Simulation summary

1. WMoN2 (P3m1): DFT (PBE) atomic volume 11.9 Å³/atom